First-principles data

O vacancy near the amorphous Hf0.5Zr0.5O2/amorphous SiO2 interface, 5.6 Å into the amorphous Hf0.5Zr0.5O2 from interface 1, at a site bonded to 3 Zr; HSE06 (remark: one site in one model; the glass itself may hold the carrier; this method missed its lab check); transition level above valence band of amorphous Hf0.5Zr0.5O2 (+1/0) 4.36 eV; transition level below conduction band of amorphous Hf0.5Zr0.5O2 (+1/0) 0.95 eV; transition level above valence band of amorphous SiO2 (+1/0) 5.04 eV; transition level below conduction band of amorphous SiO2 (+1/0) 2.43 eV